Q: What does hybrid DFT (HSE06) give for Cr incorporated on the Al sublattice in alpha-alumina [#167] (charge -1, spin 2, about C1 symmetry, nucleus: Al with 6 O at 1.85 to 1.99 Å, 3.47 Å from the atom with the most spin) (remark: the isotropic part lacks core polarization)?
A: The principal ²⁷Al hyperfine coupling of smallest magnitude is 2.11 MHz, the intermediate-magnitude principal value of the ²⁷Al hyperfine tensor is 2.22 MHz and the aluminum-27 A-tensor principal value with the largest magnitude is 3.87 MHz.

Q: What does hybrid DFT (HSE06) give for S on N's site next to a vacancy of N in wurtzite AlN [P63mc] (charge +1, spin 1/2, about C1 symmetry, nucleus: Al with 4 N at 1.88 to 1.89 Å, 6.02 Å from the atom with the most spin) (remark: the isotropic part lacks core polarization)?
A: The principal ²⁷Al hyperfine coupling of smallest magnitude is 13.2 MHz, the intermediate-magnitude principal value of the ²⁷Al hyperfine tensor is 13.4 MHz and the aluminum-27 A-tensor principal value with the largest magnitude is 17.4 MHz.